When Ca_{Sr} (5-fold site) in Sr-In-Ga compound Sr5InGa5 (space group P-6m2) (1 in 15) is calculated with r2SCAN+D3(BJ)+SOC, the energy of substitution is -0.1 eV.
We ran MACE-MPA-0 (machine-learned potential) on Ag substituting for Pt in Zr2Pt2AlBi (space group Fdd2) (1 in 8) and found that its energy of substitution is 2.8 eV.
When Cl_{O} in Ba2TiMoO6 (barium titanium molybdenum oxide) (space group I4/mmm) (1 in 18) is calculated with SCAN+rVV10 (remark: doubtful: it includes the strain energy of another functional's geometry), the energy of substitution is 4.0 eV.
We ran r2SCAN on As_{Sb} (site 1 of 3) in In8P5Sb3 (space group Pm) (1 in 6) and found that its energy of substitution is -0.6 eV.
When Na substituting for Ti (8-fold site) in Ti5Ge3 (space group P63/mcm) (1 in 20) is calculated with TM (remark: doubtful: it includes the strain energy of another functional's geometry), the energy of substitution is 3.1 eV.
When Ru_{Ir} in Ir-Cu-Zn compound Ir2CuZn5 (space group I4/mmm) (1 in 8) is calculated with r2SCAN+D3(BJ)-ATM+SOC (remark: doubtful: it includes the strain energy of another functional's geometry), the energy of substitution is 0.3 eV.
When Li_{Rh} in CsCl-type RhAl (1 in 32) is calculated with HSE06 (remark: doubtful), the energy of substitution is 2.1 eV.
We ran r2SCAN+rVV10 on Bi_{W} (next to 1 S and 5 Se) in TaW3S3Se5 (space group P1) (1 in 6) and found that its energy of substitution is 5.1 eV.